Computed values

According to optB88-vdW//r²SCAN+rVV10, RuO4 adsorbed on a full inhibitor layer of 2,2,6,6-tetramethyl-3,5-heptanedione (enol) (bound by Hthd + OH* → C11H19O2* + H2O; 1.4 per nm²) on amorphous SiO₂ with 4.1×10¹⁴ OH/cm² (1.45 nm² cell) (remark: not checked against measurements; one patch of a glass that a learned potential made; the reference layer relaxed to a lower form; the slab has a lower form) has a molecular adsorption energy (negative if bound) of -0.54 eV.